Calculated properties

Cr₄BC in I422, under biaxial strain of -0.8% in the (001) plane | LDA (VWN) | calculated band gap: 0.00 eV
CaPb₂Se₃ in I4/mmm | MS2 | calculated band gap: 0.99 eV
Ta₂Ru₄CoNi in P4/mmm | HSEsol | calculated band gap: 0.00 eV
Bi₂YInO₆ in Pc, under biaxial strain of -1.2% in the (001) plane | PBEsol | calculated band gap: 2.94 eV